HSE06 hybrid DFT gives Ca-doped wurtzite ZnO with Ca on 41.7% of cation sites (zero stress, one Zn28Ca20O48 special quasirandom structure (SQS), single-domain) (remark: not checked against measurements) an elastic stiffness C11 of 154 GPa, an elastic stiffness C12 of 98 GPa, an elastic stiffness C13 of 91 GPa, an elastic stiffness C33 of 96 GPa and an elastic stiffness C44 of 38 GPa.